Computed values

Compound; Case; Method; Remark; Quadrupole coupling C_Q of ¹¹⁵In [MHz]; Field-gradient asymmetry η
amorphous InGaZnO4 (cooled at 3 K/ps); "In atom (with a share of the trapped electrons; neighbours O at 2.16, 2.22, 2.24, 2.27 and 2.36 Å; nearest metal Ga at 2.76 Å; 4.39 Å from the defect) at interstitial H (charge -1; as a hydroxyl; nearest metals Zn at 2.3 Å, Zn at 2.5 Å, In at 2.6 Å, In at 2.6 Å and Ga at 3.0 Å)"; LAK on r2SCAN geometries; "such values missed their lab check, which had only other elements; a learned potential made the glass; it may ionize in a larger cell; metals trap two of the electrons, and in HSE06 such forms are almost never as stable as charge +1"; 137; 0.77